| Crystal | Space group | Case | Theory | Ionization potential [eV] |
|---|---|---|---|---|
| AgMgGaTe₃ (silver magnesium gallium telluride) | Cc | (010) face | r2SCAN+rVV10 | 5.40 |
| GaSnS₃ (gallium tin sulfide) | P-31m | (0001) face | r2SCAN+rVV10 | 5.72 |
| Cu2BeGeS4 | I-42m | (001) surface | r²SCAN | 4.70 |
| LiYI4 | P2/m | (001) surface | r²SCAN | 6.68 |